| Crystal | Space group | Theory | Result |
|---|---|---|---|
| triclinic Ca3V12O32B | P1, triclinic | HSE06 | ρ 3.20 g/cm³; decomposition energy ΔE_d (compound minus competing phases) 36 meV per atom |
| triclinic Cu8Pt | P-1, triclinic | r2SCAN | ρ 10.86 g/cm³; decomposition energy ΔE_d (compound minus competing phases) 13 meV per atom; atomization energy per atom 4.16 eV/atom; density of states at the Fermi level 0.31 per eV per atom |
| orthorhombic Sn2Zn7Na2As8 | Pmmn, orthorhombic | r2SCAN+rVV10 | ρ 5.33 g/cm³; decomposition energy ΔE_d (compound minus competing phases) 12 meV per atom; atomization energy per atom 2.71 eV/atom |
| triclinic NiHN3O9 | P1, triclinic | r2SCAN+U+rVV10 | ρ 2.82 g/cm³; decomposition energy ΔE_d (compound minus competing phases) 15 meV per atom |
| Na2BaHgTe2 | P-3m1 | r2SCAN+rVV10 | ρ 5.56 g/cm³; decomposition energy ΔE_d (compound minus competing phases) 54 meV per atom; atomization energy per atom 2.91 eV/atom |
| rhombohedral TaAlCaSrO6 | R3, rhombohedral | r2SCAN | ρ 6.25 g/cm³; decomposition energy ΔE_d (compound minus competing phases) 17 meV per atom; atomization energy per atom 6.60 eV/atom |
| rhombohedral Al8Fe9Ca2 | R-3m, rhombohedral | r2SCAN | ρ 4.70 g/cm³; decomposition energy ΔE_d (compound minus competing phases) 70 meV per atom; atomization energy per atom 4.14 eV/atom; density of states at the Fermi level 0.57 per eV per atom |
| tetragonal ZnPt10OsNi4 | P4/mmm, tetragonal | r2SCAN | ρ 18.10 g/cm³; decomposition energy ΔE_d (compound minus competing phases) 52 meV per atom; atomization energy per atom 5.44 eV/atom; density of states at the Fermi level 0.69 per eV per atom |